Computed values

amorphous InGaZnO4, Zn atom (bonded to 4 O; 3.62 Å from the defect) at interstitial H (charge -1; as H on metal; nearest metals In at 1.8 Å, In at 1.9 Å, Ga at 3.1 Å, Ga at 3.2 Å and Zn at 3.4 Å)
functional: r2SCAN meta-GGA
remark: such values missed their lab check; a learned potential made the glass; usually not the lowest form at this charge; includes a lasting rearrangement of the glass
nuclear quadrupole coupling constant C_Q of ⁶⁷Zn: 20.3 MHz
quadrupole asymmetry parameter η: 0.74